(30-31) hexagonal Nd2Al3Si surface in P6/mmm, No. 191 by r2SCAN => surface energy 1.32 J/m²
(20-21) hexagonal RbMgI3 surface in P63/mmc, No. 194 by r2SCAN+rVV10 => surface energy 0.18 J/m²
(111) monoclinic Ca3Pd7As4 surface in C2/m, No. 12 by r2SCAN => surface energy 0.98 J/m²
As4Se4 in P21/c, (10-4) surface by r2SCAN+rVV10 => surface energy 0.20 J/m²
(001) monoclinic K3AlO3 surface in C2/m, No. 12 by r2SCAN => surface energy 0.57 J/m²
(101) tetragonal LiZnPS4 surface in I-4, No. 82 by r2SCAN => surface energy 0.33 J/m²
(11-22) D88 Ti5Si3 surface by r2SCAN => surface energy 2.17 J/m²
pyrite-type NiAs2 in Pa-3, (100) surface, no spin by r2SCAN => surface energy 0.84 J/m²